DFT results

Crystal; System; Functional; Remark; Quadrupole coupling C_Q of ¹¹⁵In [MHz]; Field-gradient asymmetry η
amorphous In-Zn-O with In:Zn = 2:1; In atom (bonded to 5 O at 2.09 to 2.18 Å), pristine structure from quench run 3; r²SCAN; "such values missed their lab check, which had only other elements; a learned potential made the glass"; -145; 0.35
amorphous In-Zn-O with In:Zn = 5:1; "In atom (bonded to 5 O; 2.82 Å from the defect) at interstitial H (charge +1; as a hydroxyl; nearest metals In at 2.6 Å, In at 2.7 Å, In at 2.8 Å, In at 2.9 Å and In at 3.1 Å)"; r²SCAN; "such values missed their lab check, which had only other elements; a learned potential made the glass"; 237; 0.58
amorphous In-Ga-O with In:Ga = 2:1; "In atom (bonded to 5 O; to 6 O without the defect; 2.37 Å from the defect) at an O vacancy (charge +2; the missing O was bonded to 4 In; nearest metals In at 2.2 Å, In at 2.4 Å, In at 2.6 Å, In at 2.7 Å and In at 3.5 Å)"; r²SCAN; "such values missed their lab check, which had only other elements; a learned potential made the glass"; 309; 0.34